{"compound": "Ta4GaC3", "space_group": "P63/mmc", "method": "r2SCAN", "density [g/cm³]": 13.58, "ΔE vs. competing phases [meV/atom]": -8, "crystal binding energy relative to isolated atoms [eV per atom]": 7.85, "total DOS at the Fermi energy [per eV per atom]": 0.30}
{"compound": "Ta2Nb2C3", "space_group": "C2/m", "method": "r2SCAN", "density [g/cm³]": 11.11, "ΔE vs. competing phases [meV/atom]": 9, "crystal binding energy relative to isolated atoms [eV per atom]": 8.04, "total DOS at the Fermi energy [per eV per atom]": 0.36}
{"compound": "NiZnAl4", "space_group": "I41/amd", "method": "r2SCAN", "density [g/cm³]": 4.01, "ΔE vs. competing phases [meV/atom]": 9, "crystal binding energy relative to isolated atoms [eV per atom]": 3.68, "total DOS at the Fermi energy [per eV per atom]": 0.30}
{"compound": "NiSbSe", "space_group": "P213", "method": "r2SCAN", "density [g/cm³]": 7.59, "ΔE vs. competing phases [meV/atom]": -15, "crystal binding energy relative to isolated atoms [eV per atom]": 3.55, "total DOS at the Fermi energy [per eV per atom]": 0.46}
{"compound": "ErNi2P2", "space_group": "I4/mmm", "method": "r2SCAN", "density [g/cm³]": 8.43, "ΔE vs. competing phases [meV/atom]": -5, "total DOS at the Fermi energy [per eV per atom]": 0.29}
{"compound": "Nd3In4Ge", "space_group": "I4/mcm", "system": "no spin", "method": "r2SCAN", "density [g/cm³]": 7.47, "total DOS at the Fermi energy [per eV per atom]": 0.522}
{"compound": "SrSnGeO5", "space_group": "C2/c", "method": "r2SCAN", "density [g/cm³]": 5.50, "ΔE vs. competing phases [meV/atom]": -21, "crystal binding energy relative to isolated atoms [eV per atom]": 5.19}
{"compound": "Sc2SiSe", "space_group": "I41/amd", "method": "r2SCAN", "density [g/cm³]": 3.98, "ΔE vs. competing phases [meV/atom]": 52, "crystal binding energy relative to isolated atoms [eV per atom]": 5.13, "total DOS at the Fermi energy [per eV per atom]": 0.15}